First-principles data

At the r²SCAN + T-matrix and Boltzmann transport level, a substitutional tungsten impurity in cubic diamond (carbon) (charge state +2, off-center W, free-carrier scattering neglected) (remark: this method missed its lab check on dopants that give free carriers) shows a concentration of defects at which the phonon thermal conductivity at 300 K falls by 10% of 7e+17 per cm³ and a concentration of defects at which the phonon thermal conductivity at 300 K falls by 50% of 1e+19 per cm³.
At the r²SCAN + T-matrix and Boltzmann transport level, carbon replacing tellurium in sphalerite zinc telluride (charge state -2, free-carrier scattering neglected) (remark: this method missed its lab check on dopants that give free carriers; the defect's scattering is probably a little low) shows a concentration of defects at which the phonon thermal conductivity at 300 K falls by 10% of 1.6e+19 per cm³ and a concentration of defects at which the phonon thermal conductivity at 300 K falls by 50% of 2.3e+20 per cm³.
At the r²SCAN + T-matrix and Boltzmann transport level, boron replacing gallium in alpha-gallium(III) oxide (R3̄c) (orientational average, B in an off-center position, net defect charge +4, free-carrier scattering omitted) (remark: this method missed its lab check on dopants that give free carriers; the defect's scattering is probably a little low; rough, as an atom is too loosely held to be harmonic) shows a concentration of defects at which the phonon thermal conductivity at 300 K falls by 10% of 9.1e+18 per cm³ and a concentration of defects at which the phonon thermal conductivity at 300 K falls by 50% of 1.6e+20 per cm³.